{"formula": "MoW2N3", "sg": "P31c", "xc": "optB88-vdW", "density of states within about 0.4 eV of the Fermi energy [states/eV per atom]": 0.558}
{"formula": "TiNb2MoN4", "sg": "P-6m2", "xc": "r2SCAN+rVV10", "density of states within about 0.4 eV of the Fermi energy [states/eV per atom]": 0.444}
{"formula": "CuIn2O4", "sg": "I41/amd", "case": "neutral In vacancy, 28-atom cell", "xc": "DFT (PBEsol)", "density of states within about 0.4 eV of the Fermi energy [states/eV per atom]": 0.574, "spin polarization near the Fermi level [%]": -68.93, "net magnetic moment of the simulation cell (spin only) [μ_B]": 7, "highest spin moment of any atom [μ_B]": 0.760}
{"formula": "Nb4CP3", "sg": "P3m1", "xc": "r2SCAN meta-GGA", "density of states within about 0.4 eV of the Fermi energy [states/eV per atom]": 0.467}
{"formula": "TiTaNbC3", "sg": "I4mm", "xc": "revTPSS", "density of states within about 0.4 eV of the Fermi energy [states/eV per atom]": 0.325}
{"formula": "orthorhombic platinum silicide", "sg": "Pnma", "case": "Pd on the Pt site, substituted fraction x = 1/16", "xc": "DFT-LDA", "density of states within about 0.4 eV of the Fermi energy [states/eV per atom]": 0.249}
{"formula": "Pt", "sg": "Fm-3m", "case": "neutral H interstitial, 27-atom cell", "xc": "revPBE", "density of states within about 0.4 eV of the Fermi energy [states/eV per atom]": 1.388}
{"formula": "AuInSn2", "sg": "P-6m2", "case": "Zn substituting for Au, 12.5% Zn", "xc": "r2SCAN meta-GGA", "density of states within about 0.4 eV of the Fermi energy [states/eV per atom]": 0.433}
{"formula": "Zr3CN", "sg": "R3c", "case": "neutral Zr vacancy, 30-atom cell", "xc": "r2SCAN meta-GGA", "density of states within about 0.4 eV of the Fermi energy [states/eV per atom]": 0.550}
{"formula": "PtSTe", "sg": "P-3m1", "xc": "r2SCAN+D3(BJ)", "density of states within about 0.4 eV of the Fermi energy [states/eV per atom]": 0.370}
{"formula": "Li5Al4", "sg": "C2/m", "case": "Zn on the Al site (next to 3 Al and 11 Li), substituted fraction x = 1/32", "xc": "DFT-LDA", "density of states within about 0.4 eV of the Fermi energy [states/eV per atom]": 0.164}
{"formula": "HfZr3N4", "sg": "Imm2", "xc": "DFT (PBEsol)", "density of states within about 0.4 eV of the Fermi energy [states/eV per atom]": 0.256}
{"formula": "VWCo2Si2", "sg": "Pmc21", "case": "Ni on the Co site (12-fold site), dopant: Ni, 25%", "xc": "DFT-LDA", "density of states within about 0.4 eV of the Fermi energy [states/eV per atom]": 0.734}
{"formula": "TiTaNbAl9", "sg": "Fmm2", "xc": "revPBE", "density of states within about 0.4 eV of the Fermi energy [states/eV per atom]": 0.276}
{"formula": "SrAg2", "sg": "Imma", "xc": "r2SCAN meta-GGA", "density of states within about 0.4 eV of the Fermi energy [states/eV per atom]": 0.357}
{"formula": "ordered W0.8Mo0.2", "sg": "C2/m", "xc": "r2SCAN meta-GGA", "density of states within about 0.4 eV of the Fermi energy [states/eV per atom]": 0.464}